Calculated properties

When Mg at the (11-23)[1-100] symmetric tilt grain boundary in hcp Ru (1.21 solute atoms per nm²) is calculated with r²SCAN (remark: this method missed its lab check), the E_seg at the most stable site (reference: most stable site in bulk Ru, negative = bound) is -1.29 eV.
We ran PBE0-D3(BJ) on r2SCAN+rVV10 geometries on the reaction Si-CH3 + H2S → Si-SH + CH4 of one molecule with one Si-CH3 bond in hydrogenated amorphous silicon carbide (SiC:H) with 42% H (modelled as Si40C44H60) (at one 1.85 Å bond picked for a low transition state, with the attacked Si bonded to 4 C, and the leaving C to 3 H and 1 Si at angles of 105°, 111° and 116° to the bond) (remark: barely checked against measurements; the glass is a bond-switching model; probably about 0.2 eV too low, to judge by coupled cluster on molecules) and found that its reaction barrier measured from the free molecule and the empty glass is 1.78 eV and its barrier height from the molecule's lowest-energy configuration adjacent to the bond is 1.88 eV.
We ran DFT-LDA on oxygen-deficient Y-doped rutile TiO₂ (2 Ti-site Y and 1 O vacancy in 8 f.u.) (lowest arrangement found, (101) film clamped to the lattice of MoO2, space group P1, the ideal rutile cell's axes) (remark: not checked against measurements; the film keeps a shear from its dopants' order) and found that its cell parameter a is 4.631 Å, its lattice parameter b is 4.823 Å and its unit-cell edge length c is 3.094 Å.
When the gas-phase reaction TaH₂F₃ + H₂ → TaH₃F₂ + HF is calculated with transition-state theory with Eckart tunneling on PW6B95-D3(BJ)//ωB97X-D3(BJ) (remark: the same calculation in ωB97M-V missed its lab check on rates), the log10 k at 100 °C (high-pressure limit, k in cm³ molecule⁻¹ s⁻¹) is -32.2, the log10 k at 200 °C (high-pressure limit, k in cm³ molecule⁻¹ s⁻¹) is -27.9, the log10 k at 300 °C (high-pressure limit, k in cm³ molecule⁻¹ s⁻¹) is -25.1 and the log10 k at 400 °C (high-pressure limit, k in cm³ molecule⁻¹ s⁻¹) is -23.1.
We ran rev-vdW-DF2 on the elementary step CH₂N(CH₂)CH₂* → CH₂NCH₂* + CH₂* over Al/Cu-terminated η2-CuAl(001) with lattice axes ordered b < c < a (remark: this method missed its lab check; a much lower path may exist) and found that its transition-state energy relative to the adsorbed reactant is 1.63 eV.
When aqueous Si–N bond cleavage in Si(NHSiH₃)₂(NH₂)-NHSiH₃ (Si3N4 cluster model) by H2O with the assistance of H₃PO₄ (3 further explicit waters, etchant at 1 mol/L, associative path) is calculated with r2SCAN-D4/SMD//B3LYP-D4 (remark: this method missed its lab check; another of the molecules may react from a side branch more easily; ωB97M-V's Si-N barriers are far below those from measured etch rates), the free energy of activation ΔG_act (25 °C, max. rise from reactants or any prior minimum) is 37.4 kJ mol⁻¹ and the log₁₀(k_TST/s⁻¹) per bond (25 °C, [etchant] = 1 M) is 6.2.
When bond scission in Al(CH₃)₃* to give Al(CH₃)₂* and CH₃* on the RhAl(110) slab terminated by Al and Rh and precovered with rhodium at 15.8 atoms/nm² (1.01 nm² cell) is calculated with harmonic transition-state theory on RPBE//rev-vdW-DF2 (remark: an adsorbed state may be short-lived; only an estimate, as no saddle converged; further bonds break past the saddle), the log10 of the reverse rate constant in s⁻¹ at 300 °C, per site at unit coverages is 12.4.
When gaseous SnF4(NH3) (name: amminetetrafluorotin) is calculated with G0W0@ωB97X-D3(BJ)//ωB97X-D3(BJ) (remark: not checked against measurements), the binding energy of the occupied level numbered 2 from the HOMO, degenerate sets counted once is 14.2 eV, the binding energy of the occupied level numbered 3 from the HOMO, degenerate sets counted once is 14.6 eV, the binding energy of the occupied level numbered 4 from the HOMO, degenerate sets counted once is 14.9 eV, the binding energy of the occupied level numbered 5 from the HOMO, degenerate sets counted once is 16.1 eV, the binding energy of the occupied level numbered 6 from the HOMO, degenerate sets counted once is 16.4 eV and the binding energy of the occupied level numbered 7 from the HOMO, degenerate sets counted once is 18.8 eV.
We ran binary-encounter-Bethe (BEB) theory on Hartree-Fock orbitals with an ωB97M-V threshold on gaseous MgS (name: magnesium monosulfide) (remark: this method missed its lab check) and found that its peak electron-impact total ionization cross section (TICS) is 10.3 Å².
When an In atom (bonded to 5 O; 3.56 Å from the defect) at interstitial H (charge +1; as a hydroxyl; nearest metals In at 2.6 Å, In at 2.6 Å, In at 2.6 Å, In at 2.7 Å and Zn at 2.8 Å) in In-Zn-O in the amorphous phase (In:Zn at. ratio 2:1) is calculated with r²SCAN (remark: not checked against measurements; a learned potential made the glass; includes a lasting rearrangement of the glass; without the cell's charged background, about 0.2 eV higher per unit of positive charge; with the core hole its sign may differ), the initial-state chemical shift of the In 1s binding energy from its mean in the defect-free film is 0.12 eV and the In 1s binding energy shift without final-state effects, relative to the same atom in the absence of the defect is 0.00 eV.
We ran HSE on N on Ga's site in wurtzite GaN in P63mc (charge -2, spin 1, about C1 symmetry, nucleus: Ga with 4 N at 1.91 to 1.94 Å, 2.72 Å from the atom with the most spin) (remark: the state is in doubt; the ground state is unsure) and found that its ⁶⁹Ga quadrupole coupling constant is 22.9 MHz, its asymmetry parameter η is 0.60, its spin-up minus spin-down electron count in the atom's Voronoi cell is 0.049 electrons, its Ns↑ − Ns↓ in the atom's PAW sphere is 0.015 electrons, its atomic p spin population ρp (PAW sphere) is 0.031 electrons and its d-orbital spin population in the atom's PAW sphere is 0.014 electrons.
When a RhAl/ZrO₂/RhAl capacitor (polar Pca2_1 (001) film, (110) electrodes, short-circuited) (8 cation planes thick, CsCl-type RhAl strained to fit the film, abrupt single-domain model, polarization counted from cubic fluorite, polarized from bottom to top, with one O moved from the film's outermost layer into the electrode at the bottom interface, one per 80 Å², neutral cell) is calculated with r2SCAN+rVV10 (remark: not checked against measurements; the moved atom left the layer that it was put in), the relaxed d_min(O–Al) for the moved O is 1.81 Å.
We ran r2SCAN molecular dynamics on one impact of a neutral 25 eV Xe atom on reconstructed F-terminated amorphous SiO₂ (incident along the normal, on a line that passes 0.56 Å from F 1.4 Å below the top and 0.92 Å from Si 2.3 Å below the top, slab at 0 K, depths below the host's highest atom, negative above it) (remark: the slab is thin for this impact; one trajectory, not a mean; a learned potential made the glass) and found that its depth z of the projectile 85 fs into the simulation is 1.59 Å, its depth z of the projectile 191.8 fs into the simulation is 2.70 Å, its depth z of the projectile 317.8 fs into the simulation is 1.62 Å, its depth z of the projectile 473.8 fs into the simulation is -0.70 Å and its depth z of the projectile 590.8 fs into the simulation is -2.57 Å.
We ran r2SCAN+rVV10//rev-vdW-DF2 on the reaction CH3C(CH3)CH3* → CH3C(CH2)CH3* + H* on Si-terminated tetragonal WSi2(112) precovered with 14.5 Si per nm² (1.24 nm² cell) (remark: the same calculation in rev-vdW-DF2 missed its lab check on clean surfaces' barriers; the surface itself rearranges; the layer rearranges into a lower form than its reference; an adsorbed state may be short-lived; the search may have missed a lower arrangement of the layer) and found that its transition-state energy relative to the adsorbed reactant is 1.94 eV.
We ran binary-encounter-Bethe (BEB) theory on G0W0 levels//ωB97X-D3(BJ) on gaseous Mg(OEt)2 (name: diethoxomagnesium) (remark: this method missed its lab check) and found that its peak electron-impact total ionization cross section (TICS) is 18.5 Å².
We ran PBEsol ΔSCF on r2SCAN geometries on a W-for-Hf substitution paired with an Al-for-Hf substitution in baddeleyite-type hafnium(IV) oxide (charge +1, atom: W with 7 O at 1.88 to 2.28 Å, part of the defect) (remark: such values missed their lab check, which had only other elements) and found that its W 4f core-level binding energy shift relative to substitutional W on the Hf site in charge state +2 is -0.42 eV.
When the second intermediate in the aqueous cleavage of the Si-Si bond of Si(SiH₃)F₂-SiH₃ (a cluster model of silicon) by F⁻ (1 further explicit water, etchant at 1 mol/L, associative path; at this point: with the bond broken and a new group on the center) is calculated with ωB97M-V/SMD//B3LYP-D4, the Wiberg index of the scissile Si–Si bond to the leaving group is 0.03, the IAO atomic charge at the Si centre is 1.66 e and the IAO charge q(Si) of the leaving atom is -0.25 e.
We ran ωB97M-V without VV10//ωB97X-D3(BJ) on gaseous Zr(OMe)3(OSiMe3) (name: trimethoxo(trimethylsiloxo)zirconium) and found that its magnitude of the dipole moment is 0.90 D.
When the O self-interstitial paired with a W-for-In substitution in bixbyite diindium trioxide in No. 206 (in its lowest form at each charge) is calculated with HSE (remark: not checked against measurements), the biaxial strain coefficient of the defect formation energy ((001) plane, tensile positive), lowest value over all orientations, charge state +3, Fermi energy at the valence-band edge is -108 meV/%, the maximum dE_f/dε over defect orientations for biaxial tensile strain in the (001) plane, q = +3, EF at the VBM is -48 meV/%, the strain derivative of the defect formation energy for uniaxial stress along [110] (tensile strain positive), charge state +3, EF at the VBM, minimum over defect orientations is -60 meV/% and the max ∂E_form/∂ε for [110] uniaxial stress, tension positive, maximum taken over orientations, charge state q = +3, εF = VBM is 0 meV/%.
When interstitial H at the Ga core of the Lomer edge dislocation in GaAs in F-43m (Burgers vector 1/2⟨110⟩, line along ⟨110⟩, glide plane (001), core structure: 5/7 ring, one defect per 16.0 Å of line) is calculated with r²SCAN (remark: the crystal between the cell's cores is strongly sheared), the dNN(H) at the dislocation core, q = +1 is 1.70 Å, the Loewdin partial charge of the hydrogen atom at the dislocation core, for overall defect charge +1 is -0.09 e, the distance of the lowest-energy site from the dislocation core centre, charge state +1 is 1.1 Å and the percentage excess in Voronoi volume, in the pristine core, at its preferred site in charge state +1 is -0.5 %.
When the gas-phase reaction Mo(CH₂CHCH₂)₄ + HCOOH → Mo(CH₂CHCH₂)₃(HCOO) + CH₃CHCH₂ is calculated with ωB97X-D3(BJ), the internuclear separation of the reacting Mo–C bond in the first reactant is 2.29 Å, the Mayer bond order of the reacting Mo-C bond in the first reactant is 1.93, the Hirshfeld charge q_Mo in reactant 1 is 0.48 e, the length of the reacting H–O bond in the second reactant is 0.97 Å and the second-reactant Mayer bond order for the H–O bond that undergoes reaction is 0.95.
When the gas-phase dissociative ionization e⁻ + CoCp(SMe2) → Co(SMe2) + Cp⁺ + 2 e⁻ is calculated with PBE0-D3(BJ)//ωB97X-D3(BJ) (remark: not checked against measurements; a ground state's spin is unsure), the 0 K thermochemical limit for the reaction is 11.91 eV.
We ran r2SCAN+rVV10 on the removal of one surface atom as TaCl5(g) on rearranged OH-bearing amorphous Ta₂O₅ surface at an adsorbed HCl coverage of 6.3 nm⁻² (1.27 nm² cell) (remark: not checked against measurements; a rebuilt layer, which a real surface needn't reach; an upper bound; one patch of a glass that a learned potential made; the starting surface has a lower form) and found that its ΔE_removal at the most favorable site found, with any ligands drawn from the surface is 3.80 eV.
When the reaction Rh(CH2CHCHCH2)(Cp)* + O* → Rh(CH2CHCHCH)(Cp)* + OH* on Rh(111) precovered with 10.2 O per nm² (1.57 nm² cell) is calculated with harmonic transition-state theory on r2SCAN+rVV10//rev-vdW-DF2 (remark: the same calculation in rev-vdW-DF2 missed its lab check on clean surfaces' barriers; an adsorbate's ring lies on the surface, and has nearly left its metal; only an estimate, as no saddle converged; the slab's lower magnetic state isn't used; may be too fast, as any rise to the separated fragments isn't counted), the base-10 logarithm of the per-site forward rate constant in s⁻¹ at 200 °C and unit coverages is -8.7, the base-10 logarithm of the per-site forward rate constant in s⁻¹ at 300 °C and unit coverages is -4.5 and the base-10 logarithm of the per-site forward rate constant in s⁻¹ at 400 °C and unit coverages is -1.5.